First-principles data

Ru4IrNiAl4 (#99), Ni_{Ir}× center, 40-atom host supercell by TM => density of states within about 0.4 eV of the Fermi level 0.819 states/eV per atom
copper bismuth oxide (#139) by r²SCAN => density of states within about 0.4 eV of the Fermi level 0.203 states/eV per atom